1. elementary step CH3C(C)CHC(C)CH3* → CH3C(C)CH* + CH3CC* over Ru(0001) in the presence of 2.0 preadsorbed CN species per nm², cell cross-section 1.02 nm^2: rev-vdW-DF2 (remark: not checked against measurements) reaction energy (each species adsorbed separately) 0.52 eV